Simulation summary

amorphous Al2SiO5, one Ar atom, at one cell's lowest site, centred 2.45 Å from the nearest atom of the undisturbed glass, closest contact Ar to O 2.71 Å, at rest; r2SCAN+rVV10 (remark: a learned potential made the glass); Bader charge of Ar: -0.03 e; largest displacement of an atom of the glass: 0.30 Å; strain energy of the glass: 0.20 eV
clean (111) surface of iridium, C atom (in C10H8Ru; bonded to H, 2 C and Ru; C-C 1.42 to 1.43 Å, C-Ru 2.18 Å; one of 4 alike) of reacted RuCp2 (split into C10H8Ru (on Ir) and 2 × H (on Ir)), surface coverage 0.98 nm⁻²; r2SCAN ΔSCF on r2SCAN+rVV10 geometries (remark: not checked against measurements; other products may be lower; a charge-transfer final state, so the main line may lie higher); core-level C 1s binding-energy shift (relative to C bonded to H, 2 C and Ru in gaseous RuCp2, after adding the adsorbate-free surface's work function): 0.58 eV; final-state (screening) part of the C 1s shift (relative to C bonded to H, 2 C and Ru in gaseous RuCp2, after adding the adsorbate-free surface's work function): -2.00 eV
β-Si3N4 in P63/m, Au on Si's site; DD-RSH-CAM (remark: spin-orbit coupling matters here, and is left out; less sure for a partly filled d or f shell); transition level above valence band (+1/0): 0.95 eV; transition level below conduction band (+1/0): 5.93 eV; transition level above valence band (0/-1): 1.73 eV; transition level below conduction band (0/-1): 5.15 eV; transition level above valence band (-1/-2): 2.87 eV; transition level below conduction band (-1/-2): 4.01 eV
aqueous cleavage of the Hf-O bond of Hf(OH)3-OTi(OH)3 (a cluster model of doped or mixed HfO2) by H3PO4, extra explicit waters: 3, etchant: 1 M, path: new group binds to the metal first; B3LYP-D4/C-PCM (remark: this method missed its lab check; the metal has fewer neighbors than in many solids, so may react far more easily than its film; the metal may hold too few waters; ωB97M-V's barriers on metals are below measured ones; forms with a further bridge, which can be much lower, were left out); Gibbs energy rise at 25 °C (between the two points that set ωB97M-V's barrier): 71.4 kJ/mol
F-terminated m-HfO$_2$($\bar{1}$11) (18.3 F nm⁻²), reaction Hf* + F* + CH3OH(g) → Hf(OCH3)* + HF(g) at a top Hf atom (originally bonded to already come out onto the surface, 6.3 Å from its site, and has 6 F), for a reconstructed variant of the surface, lateral cell area 1.31 nm²; RPBE//r2SCAN+rVV10 (remark: not checked against measurements; includes a rearrangement of the surface; the surface has many rebuilt forms, and lower ones may exist; the surface is metastable, as it has a lower form); reaction energy of the ligand's uptake: 1.44 eV
CH$_3$CH$_2$C(ad) → CH$_3$CHC(ad) + H(ad) on β-Mo$_2$N(001) (Mo/N-terminated); harmonic transition-state theory on optB88-vdW//rev-vdW-DF2 (remark: the same calculation in rev-vdW-DF2 missed its lab check on barriers); log10 of the forward rate constant in s⁻¹ (200 °C): 10.3; log10 of the forward rate constant in s⁻¹ (300 °C): 10.8; log10 of the forward rate constant in s⁻¹ (400 °C): 11.2; log10 of the backward rate constant in s⁻¹ (300 °C, per site at unit coverages): 8.1
pair of neutral Mn and Te atoms in vacuum, lowest unrestricted SCF solution located; scalar-relativistic r2SCAN; net number of unpaired spins (1.4 Å apart): 5; net number of unpaired spins (1.5 Å apart): 5; net number of unpaired spins (1.6 Å apart): 5; net number of unpaired spins (1.8 Å apart): 5; net number of unpaired spins (2 Å apart): 5; net number of unpaired spins (2.2 Å apart): 5
ferroelectric LiNbO$_3$ in R3c, point defect $\mathrm{Sb_{Nb}}$, μ$_i$ = μ$_i$(pure element) for every species; r2SCAN with HSE06 band edges (remark: not checked against measurements); formation energy with Fermi level in mid gap: 4.92 eV; most stable charge with Fermi level in mid gap: 0.00 e
gallium nitride (GaN) in P6$_3$mc, wurtzite-type, uniaxial tension along [0001] superimposed on a constant 4 GPa hydrostatic pressure, other stresses relaxed, stress and strain excluding the hydrostatic preload; r2SCAN meta-GGA; transverse strain (along [2-1-10], at 15% tensile strain): -1.5 %; transverse strain (along [2-1-10], at 16.2% tensile strain): -1.4 %; transverse strain (along [2-1-10], at 17.5% tensile strain): -1.3 %
gas-phase dissociative ionization e⁻ + PhPO3H2 → Ph + PO(OH)2⁺ + 2 e⁻, parent molecule: phenylphosphonic acid; r2SCAN-D4//ωB97X-D3(BJ) (remark: not checked against measurements); thermochemical threshold energy at 0 K: 12.16 eV
polar orthorhombic (Pca21) ZrO2, clamped to the polar phase's (001) plane at -3% biaxial strain, in its own lowest orientation; GGA-PBEsol (remark: not checked against measurements); shortest edge of the pseudocubic cell: 4.899 Å; middle edge of the pseudocubic cell: 5.099 Å; longest edge of the pseudocubic cell: 5.313 Å
AlH$_2$F on Mo(110); RPBE//rev-vdW-DF2 (remark: the same calculation in rev-vdW-DF2 missed its lab check; some starts fell apart, so it may be short-lived); adsorption energy (negative if bound): -2.55 eV; formation energy (against Al(s), HF(g) and H2(g)): -2.97 eV
amorphous In-Ga oxide (In:Ga = 3:1), metal with the most spin at an O vacancy (charge +1); HSE06 on r2SCAN geometries (remark: not checked against measurements; a learned potential made the glass; this method's Ga and In couplings were 30 to 70% too small in two measured radicals; the isotropic part lacks core polarization; such forms are almost never the stable ones; some sites may ionize in a larger cell); isotropic ⁶⁹Ga hyperfine coupling (mean over 9 sites where that is Ga): 1593 MHz; isotropic ⁶⁹Ga hyperfine coupling (lowest of 9 sites where that is Ga): 977 MHz; isotropic ⁶⁹Ga hyperfine coupling (highest of 9 sites where that is Ga): 2331 MHz; scatter (1σ) of the isotropic ⁶⁹Ga hyperfine coupling (over 9 sites where that is Ga): 472 MHz
FeB-type HfSi in Pnma; r2SCAN meta-GGA (remark: not checked against measurements); Fermi surface area summed over both spins: 9.66 Å⁻²; mean Fermi velocity: 5.71 ×10⁵ m/s; density of states at the Fermi level: 0.185 states/(eV atom)
hydroxylated α-Al2O3(0001), with 5.1 terminal OH and 5.1 bridging OH per nm², band of the Al-O stretch of OH bonded to Al (mixed with the motion of the slab's own bonds; 7 modes per cell), 1.4 nm² cell; GGA-PBEsol (remark: not checked against measurements; rough, from few k-points); infrared intensity (per cell, summed over both in-plane directions): 210 km/mol
barium platinum antimonide (BaPtSb) in P$\bar{6}$m2, structure optimized with r2SCAN; r2SCAN meta-GGA (remark: without dispersion, so weakly bound layers or chains may lie too far apart); mean Fermi velocity: 6.84 ×10⁵ m/s
a Si dangling bond (backed by two Ge and one Si) near the interface of HfO2/SiO2 on Si0.75Ge0.25(001) strained to Si, 0.6 Å into the Si0.75Ge0.25 from interface 4, the lower (001) face of Si0.75Ge0.25 against SiO2, total charge 0, reaction: Si-H + HF → Si-F + H2; HSE06 + transition-state theory with a kT/h prefactor (remark: one path at one site in one model; the products have a lower arrangement; not checked against measurements); log10 of the zero-point-corrected reverse rate per second (at 125 °C): -10.8; log10 of the zero-point-corrected reverse rate per second (at 400 °C): -0.9
F⁻-induced Sn–O bond scission in the SnO$_2$ model cluster Sn(OH)$_3$-OSn(OH)$_3$ in water, extra explicit waters: 2, etchant: 1 M, path: new group binds to the metal first; ωB97M-V/SMD//B3LYP-D4 (remark: this method missed its lab check; the metal has fewer neighbors than in many solids, so may react far more easily than its film; the metal may hold too few waters; ωB97M-V's barriers on metals are below measured ones; forms with a further bridge, which can be much lower, were left out); Gibbs energy barrier at 25 °C (largest rise from the reactants or any minimum reached first): 44.8 kJ/mol; log10 of the Eyring rate per bond in s⁻¹ (25 °C, 1 mol/L of etchant): 4.9
a parallel bilayer of WS2 in AbA BcB stacking, under a vertical pressure of 0.5 GPa, sites lettered from the bottom, anions in capitals; DFT-LDA (remark: not checked against measurements); calculated band gap: 1.29 eV
gaseous Si(iPr)Cl2, name: dichloro(isopropyl)silicon; r2SCAN-D4//ωB97X-D3(BJ) (remark: this method's mean absolute error is over its lab check's limit); adiabatic electron affinity: 2.03 eV
V_O defect in the interface region of a-ZrO$_2$ on a-Al$_2$O$_3$, 0.1 Å into the amorphous Al2O3 from interface 1, total charge 0, reaction: the O vacancy + H2 → 2 H on its cations; HSE06 hybrid DFT (remark: one path at one site in one model; the H2 is bound to the site; a doubtful saddle; no saddle lies above both ends; not checked against measurements); energy of the transition state relative to the neutral site alone and H2 in the gas: 0.77 eV
the aqueous equilibrium [VO2(OH)2]⁻ + H2O2 ⇌ [VO(O2)(OH)2]⁻ + H2O, ligand, in any protonation state: peroxide; r2SCAN-D4/SMD//B3LYP-D4 with 12 explicit outer waters (remark: not checked against measurements, and ωB97M-V/SMD's mean absolute error on binding constants is 1.8 log units); log10 of the equilibrium constant at 25 °C: 5.2
nickel silicide (NiSi$_2$) in Fm$\bar{3}$m, freestanding 1.24-nm-thick (111)-oriented thin film, atomic layers: 12, termination: Si on Ni (both surfaces), as-cut outer layer spacing: 0.78 Å, adsorbate: F (ordered, top surface), coverage: 8 atoms/nm²; r2SCAN meta-GGA; density of states at the Fermi level (per atom of the conductor): 0.221 states/(eV atom)
gaseous [Sn(NEtMe)2]2; PBE0-D3(BJ); dipole moment: 0.59 D; HOMO energy: -5.56 eV; calculated HOMO-LUMO gap: 4.92 eV; zero-point energy: 1160.9 kJ/mol; standard entropy at 298 K: 738 J/(mol K); harmonic wavenumber of the strongest infrared band: 2953 cm-1